Q: What does SevenNet-0 (machine-learned potential) give for Co5AgSn2 (Amm2) (at 5 GPa)?
A: The volume per atom is 13.8 A^3/atom.

Q: What does DFT-PBEsol give for C2WZr (R-3m)?
A: The volume per atom is 11.3 A^3/atom.